Computed values

Within DFT (LDA), the neutral point defect v_Si (next to 4 Si) in C2Ge5Si5 [P3m1, trigonal] (pure-element reservoirs, 36-atom supercell) (remark: doubtful: it includes the strain energy of another functional's geometry) is found to have an E_f of 2.32 eV.
A neutral C vacancy in Zr3VC2 [P63/mmc] (36-atom cell, from the pure elements) was studied in MACE-MPA-0 (machine-learned potential) (remark: not the ground state; doubtful: the cells may differ in a second way, such as a distortion that only some of them made, so their differences needn't come from the stated change), where its E_f equals 0.54 eV.